First-principles data

| compound | system | method | remark | result |
|---|---|---|---|---|
| reaction Ir(MeCp)(chd)* → Ir(MeCp)* + chd* on Ir(211) precovered with 5.5 H per nm² | 1.82 nm² cell, chd: 1,3-cyclohexadiene | r2SCAN+rVV10//rev-vdW-DF2 | the same calculation in rev-vdW-DF2 missed its lab check on clean surfaces' barriers; an adsorbate's ring lies on the surface, and has nearly left its metal | activation energy from the adsorbed reactant 0.34 eV |
| conversion of surface-bound Rh(N,N′-dimethylacetamidinato)(CO)2 into Rh(CH3NC(CH3)NCH2)(CO)2* and an adsorbed H atom on a (111) rhodium surface with 10.2 coadsorbed Si atoms per nm² | 1.57 nm² cell, Me-amd: N,N'-dimethylacetamidinate | rev-vdW-DF2 | this method missed its lab check on clean surfaces' barriers; the surface itself rearranges | activation energy from the adsorbed reactant 1.41 eV |
| reaction RuCp2* → Ru(cyclo[CCHCHCHCH])(Cp)* + H* on Ru(0001) precovered with 7.5 CO per nm² | A = 1.59 nm² | optB88-vdW//rev-vdW-DF2 | the same calculation in rev-vdW-DF2 missed its lab check on clean surfaces' barriers | activation energy from the adsorbed reactant 0.48 eV; TS energy shift, covered minus clean surface, gas-referenced -0.18 eV |
| SiH2Cl2(a) → SiHCl2(a) + H(a) on Si-terminated t-WSi2(112) predosed to a coverage of 6.4 Br atoms/nm² | A = 1.24 nm² | r2SCAN+rVV10//rev-vdW-DF2 | the same calculation in rev-vdW-DF2 missed its lab check on clean surfaces' barriers; the surface itself rearranges; an adsorbed state may be short-lived; the layer has a lower arrangement that the search missed; the barrier may be too high, as the path starts above the reactants' lowest state; the layer rearranges into a higher form than its reference, and a lower one may exist | activation energy from the adsorbed reactant 1.82 eV |
| Si3H8* dissociation to SiH3SiHSiH3* and H* on CH3-precovered (10.3 nm⁻²), Si-terminated C54-TiSi2(111) | A = 1.36 nm² | RPBE//rev-vdW-DF2 | the surface itself rearranges; it may split as it lands; the layer has a lower arrangement that the search missed; the layer rearranges into a lower form than its reference; may include a further rebuilding of the surface; the barrier may be too low, as DFT didn't follow the whole path; the reactant is unbound in this method, so this means little | activation energy from the adsorbed reactant 2.16 eV |
| the reaction NiCp2* → Ni(Cp)* + (Cp)* on Al-terminated Ni2Al3(10-11) | - | optB88-vdW//rev-vdW-DF2 | the same calculation in rev-vdW-DF2 missed its lab check; DFT didn't follow the whole path; the saddle is mainly another motion than the bond's breaking | activation energy from the adsorbed reactant 1.05 eV; Ea,app (from the gas-phase reactant) -0.90 eV |
| dissociation of Al(CH3CH(CH2)CH3)3* into Al(CH3CH(CH2)CH3)2* and CH3CH(CH2)CH3* on Al-terminated NiAl(100) | - | RPBE//rev-vdW-DF2 | the reactant is unbound in this method, so this means little; the top lies below the separated reactants or products | activation energy from the adsorbed reactant -0.03 eV |
| N2O(ads) → NO(ads) + N(ads) on Mo(110) at a (CH3)3CN precoverage of 2.9 nm⁻² | A = 1.75 nm² | rev-vdW-DF2 | this method missed its lab check on clean surfaces' barriers; an adsorbed state may be short-lived; it may split as it lands | activation energy from the adsorbed reactant 0.02 eV |